{"compound": "W3VS4Se4", "space_group": "Cm, #8", "method": "rVV10", "near-Fermi-level density of states (DOS, window half-width ≈ 0.4 eV) [states/eV per atom]": 0.343}
{"compound": "Ni6SiSb", "space_group": "P4/mmm, #123", "method": "DFT-r2SCAN", "near-Fermi-level density of states (DOS, window half-width ≈ 0.4 eV) [states/eV per atom]": 0.629}
{"compound": "In4BSb5", "space_group": "Cm, #8", "system": "Ga substituting for In (GaIn) (site 1 of 2), 1/12 substitution", "method": "DFT-HSE06", "near-Fermi-level density of states (DOS, window half-width ≈ 0.4 eV) [states/eV per atom]": 0.028}
{"compound": "L12 Fe3Ga", "system": "Be substituting for Fe (BeFe), 4.17% Be doping", "method": "DFT-r2SCAN", "near-Fermi-level density of states (DOS, window half-width ≈ 0.4 eV) [states/eV per atom]": 0.430, "spin polarisation of the electronic states near the Fermi level [%]": -37.13, "total magnetic moment per cell [μ_B]": 54.42, "max. atomic spin moment m_s [μ_B]": 2.545}
{"compound": "Ti4Rh5Cu", "space_group": "P4/mmm, #123", "system": "neutral Rh vacancy (VRh) (site 1 of 3), 40-atom simulation cell", "method": "DFT-PBEsol", "near-Fermi-level density of states (DOS, window half-width ≈ 0.4 eV) [states/eV per atom]": 0.765}
{"compound": "NbV3S12", "space_group": "P1", "method": "r²SCAN+D3(BJ)", "near-Fermi-level density of states (DOS, window half-width ≈ 0.4 eV) [states/eV per atom]": 0.347, "spin polarisation of the electronic states near the Fermi level [%]": 47.52, "max. atomic spin moment m_s [μ_B]": 1.119}
{"compound": "RuIr2NiAl4", "space_group": "P4mm, #99", "method": "HISS", "near-Fermi-level density of states (DOS, window half-width ≈ 0.4 eV) [states/eV per atom]": 0.148}
{"compound": "Ta7PbW8", "space_group": "Amm2, #38", "system": "dopant pair: middle", "method": "DFT-PBEsol", "near-Fermi-level density of states (DOS, window half-width ≈ 0.4 eV) [states/eV per atom]": 0.696}
{"compound": "Hf3TiCr2Si4", "space_group": "Amm2, #38", "method": "DFT-HSE06", "near-Fermi-level density of states (DOS, window half-width ≈ 0.4 eV) [states/eV per atom]": 0.306}
{"compound": "Sc3InO", "space_group": "R-3m, #166", "method": "DFT-r2SCAN", "near-Fermi-level density of states (DOS, window half-width ≈ 0.4 eV) [states/eV per atom]": 0.691}
{"compound": "Sc4InGa", "space_group": "Amm2", "method": "DFT-PBEsol", "near-Fermi-level density of states (DOS, window half-width ≈ 0.4 eV) [states/eV per atom]": 1.179}
{"compound": "Ba2ZrCrO6", "space_group": "Fm-3m, #225", "system": "Nb substituting for Cr (NbCr), 1/4 substitution", "method": "HLE17", "near-Fermi-level density of states (DOS, window half-width ≈ 0.4 eV) [states/eV per atom]": 0.297, "spin polarisation of the electronic states near the Fermi level [%]": 85.68, "total magnetic moment per cell [μ_B]": 6.999, "max. atomic spin moment m_s [μ_B]": 2.622}